Crystal	Case	Theory	Remark	Ez in the film (+z along the out-of-plane polarization) [MV/cm]
short-circuited WN(0001)/Hf0.5Zr0.5O2(111)/WN(0001) capacitor with a polar Pca2_1 film and W-terminated electrodes	6 cation planes thick, ordered alloy, NiAs-type WN strained to fit the film, abrupt single-domain model, polarization counted from cubic fluorite	RPBE on r2SCAN+rVV10 geometries	not checked against measurements	3.9
a shorted capacitor of tetragonal (P4mm) PbTiO3 (001) between Rh-ended RhAl(001) electrodes	17 cation planes thick, ending in TiO2, CsCl-type RhAl strained to fit the film, abrupt single-domain model	RPBE on r2SCAN+rVV10 geometries	not checked against measurements; the electrode is strained by up to 7.8%; carriers spilled into the film in r2SCAN+rVV10, so barriers and fields reflect a pinned band edge, not the interface	-3.0
a shorted capacitor of polar (Pca21) Hf0.5Zr0.5O2 (001) between W(110) electrodes	8 cation planes thick, ordered alloy, bcc W strained to fit the film, abrupt single-domain model, polarization counted from cubic fluorite, with Al in place of all the outermost cations and 1/2 O removed for each outermost cation at its top interface, polarized away from the top interface	PBEsol on r2SCAN+rVV10 geometries	not checked against measurements	-2.4
a shorted capacitor of polar (Pca21) Hf0.5Zr0.5O2 (001) between Mo(110) electrodes	8 cation planes thick, ordered alloy, bcc Mo strained to fit the film, abrupt single-domain model, polarization counted from cubic fluorite, with 1/2 O removed for each outermost cation at its top interface, polarized toward the top interface	PBEsol on r2SCAN+rVV10 geometries	not checked against measurements	-3.1
tetragonal PbTiO3(001) film (space group P4mm) between two short-circuited RuO2-terminated SrRuO3(001) electrodes	17 cation planes thick, ending in PbO, at -3% biaxial strain, cubic perovskite SrRuO3 strained to fit the film, abrupt single-domain model	LDA on r2SCAN+rVV10 geometries	not checked against measurements; sensitive to spin; carriers spilled into the film in r2SCAN+rVV10, so barriers and fields reflect a pinned band edge, not the interface	-4.6
short-circuited CoSi2/o-Hf0.5Zr0.5O2/CoSi2 heterostructure (polar Pca2_1 phase, Si-terminated electrodes, all layers (001)-oriented)	8 cation planes thick, ordered alloy, fluorite-type CoSi2 strained to fit the film, abrupt single-domain model, polarization counted from cubic fluorite, with 1 O removed for each outermost cation at its top interface, polarized toward the top interface	RPBE on r2SCAN+rVV10 geometries	not checked against measurements; the electrode is strained by up to 5.1%	-4.5
short-circuited Ru/wz-AlN/Ru heterostructure with all layers (0001)-oriented	8 cation planes thick, hcp Ru strained to fit the film, abrupt single-domain model	r2SCAN+rVV10	not checked against measurements; sensitive to the k-mesh	0.9
wurtzite AlN(0001) thin film sandwiched between MoSi2(110) electrodes under short-circuit conditions	8 cation planes thick, tetragonal MoSi2 strained to fit the film, abrupt single-domain model	RPBE on r2SCAN+rVV10 geometries	not checked against measurements; an electrode reconstructed	-0.3
ferroelectric Pca2_1 Hf0.5Zr0.5O2(111) film sandwiched between Ru(0001) electrodes under short-circuit conditions	6 cation planes thick, ordered alloy, hcp Ru strained to fit the film, abrupt single-domain model, polarization counted from cubic fluorite, with 1/2 O removed and 1/2 F added for each outermost cation at its top interface, polarized toward the top interface	RPBE on r2SCAN+rVV10 geometries	not checked against measurements	0.7
wurtzite AlN(0001) thin-film capacitor with its top and bottom Pt(111) electrodes shorted together	8 cation planes thick, fcc Pt strained to fit the film, abrupt single-domain model	r2SCAN+rVV10	not checked against measurements; an electrode reconstructed	-0.1
short-circuited ZrN(111)/GaN(0001)/ZrN(111) capacitor with a wurtzite film and N-terminated electrodes	8 cation planes thick, rock-salt ZrN strained to fit the film, abrupt single-domain model	PBEsol on r2SCAN+rVV10 geometries	not checked against measurements; carriers spilled into the film in r2SCAN+rVV10, so barriers and fields reflect a pinned band edge, not the interface	6.0
metal–ferroelectric–metal stack (P4mm BaTiO3 (001) film, RhAl (001) electrodes with Rh termination, short-circuited)	17 cation planes thick, ending in TiO2, CsCl-type RhAl strained to fit the film, abrupt single-domain model	LDA on r2SCAN+rVV10 geometries	not checked against measurements; the electrode is strained by up to 5.7%; carriers spilled into the film in r2SCAN+rVV10, so barriers and fields reflect a pinned band edge, not the interface	-1.3
Cu(001)/Pca2_1-Hf0.5Zr0.5O2(001)/Cu(001) junction in short circuit	8 cation planes thick, ordered alloy, fcc Cu strained to fit the film, abrupt single-domain model, polarization counted from cubic fluorite	PBEsol on r2SCAN+rVV10 geometries	not checked against measurements	0.3
a shorted capacitor of wurtzite GaN (0001) between Al(111) electrodes	8 cation planes thick, fcc Al strained to fit the film, single domain	r2SCAN+rVV10	not checked against measurements; an electrode reconstructed; an interface reacted; sensitive to the k-mesh	1.0
tetragonal (P4mm) BaTiO3(001) sandwiched between short-circuited Au(001) electrodes	16 cation planes thick, ending in TiO2 below and BaO above, fcc Au strained to fit the film, abrupt single-domain model, polarized toward the top interface	TASK on r2SCAN+rVV10 geometries	not checked against measurements; sensitive to the k-mesh; a band edge is near the Fermi level in r2SCAN+rVV10, so carriers may spill into the film	0.5
tetragonal (P4mm) BaTiO3(001) sandwiched between short-circuited Ir(001) electrodes	17 cation planes thick, ending in TiO2, fcc Ir strained to fit the film, abrupt single-domain model	PBEsol on r2SCAN+rVV10 geometries	not checked against measurements; carriers spilled into the film in r2SCAN+rVV10, so barriers and fields reflect a pinned band edge, not the interface	-1.8
a shorted capacitor of polar (Pca21) HfO2 (111) between N-ended VN(111) electrodes	6 cation planes thick, rock-salt VN strained to fit the film, abrupt single-domain model, polarization counted from cubic fluorite	LDA on r2SCAN+rVV10 geometries	not checked against measurements; the electrode is strained by up to 7.3%; an electrode reconstructed; sensitive to the k-mesh; sensitive to spin	1.3
wurtzite Al0.67Sc0.33N(0001) thin-film capacitor with its top and bottom Ta(111) electrodes shorted together	8 cation planes thick, ordered alloy with zigzag chains of the rarer cation, bcc Ta strained to fit the film, single domain	PBEsol on r2SCAN+rVV10 geometries	not checked against measurements; the electrode is strained by up to 5.3%; an electrode reconstructed; an interface reacted	-2.5
a shorted capacitor of wurtzite Al0.67Sc0.33N (0001) between Pt(111) electrodes	8 cation planes thick, ordered alloy with zigzag chains of the rarer cation, fcc Pt strained to fit the film, single domain, with 1 N added for each outermost cation at its top interface, polarized away from the top interface	PBEsol on r2SCAN+rVV10 geometries	not checked against measurements; an interface reacted	-0.5
tetragonal PbTiO3(001) film (space group P4mm) between two short-circuited SrO-terminated SrIrO3(001) electrodes	17 cation planes thick, ending in TiO2, cubic perovskite SrIrO3 strained to fit the film, abrupt single-domain model	RPBE on r2SCAN+rVV10 geometries	not checked against measurements; carriers spilled into the film in r2SCAN+rVV10, so barriers and fields reflect a pinned band edge, not the interface	-4.0
a shorted capacitor of tetragonal (P4mm) BaTiO3 (001) between TiN(001) electrodes	16 cation planes thick, ending in TiO2 below and BaO above, rock-salt TiN strained to fit the film, abrupt single-domain model, polarized away from the top interface	r2SCAN+rVV10	not checked against measurements; the electrode is strained by up to 6.1%; carriers spilled into the film in r2SCAN+rVV10, so barriers and fields reflect a pinned band edge, not the interface; rough, as the potential in the film isn't linear	1.4
tetragonal BaTiO3(001) film (space group P4mm) between two short-circuited SrO-terminated SrRuO3(001) electrodes	17 cation planes thick, ending in TiO2, at -2.2% biaxial strain, cubic perovskite SrRuO3 strained to fit the film, abrupt single-domain model	r2SCAN+rVV10	not checked against measurements; sensitive to spin; a band edge is near the Fermi level in r2SCAN+rVV10, so carriers may spill into the film	-3.9
wurtzite Al0.67Sc0.33N(0001) thin-film capacitor with its top and bottom Al(111) electrodes shorted together	8 cation planes thick, ordered alloy with zigzag chains of the rarer cation, fcc Al strained to fit the film, abrupt single-domain model, with 1/3 H added for each outermost cation at its top interface, polarized away from the top interface	r2SCAN+rVV10	not checked against measurements; an electrode reconstructed	1.0
tetragonal (P4mm) PbTiO3(001) sandwiched between short-circuited Pt(001) electrodes	16 cation planes thick, ending in TiO2 below and PbO above, fcc Pt strained to fit the film, abrupt single-domain model, polarized toward the top interface	PBEsol on r2SCAN+rVV10 geometries	not checked against measurements	-0.1